* rutile GeO2 (P4_2/mnm, no. 136), interstitial molybdenum (Mo(i)) diffusion, path: the lowest for long-range travel along one line, charge +2: HSE06 hybrid DFT (remark: a rival form or path lies close; the supercell may bias an open shell's anisotropy; not checked against measurements) slope of the migration barrier with tensile biaxial strain in the (001) plane -87 meV/%, slope of the migration barrier with tensile strain under uniaxial stress along [100] (minimum over orientations) -66 meV/%, slope of the migration barrier with tensile strain under uniaxial stress along [100] (maximum over orientations) 18 meV/%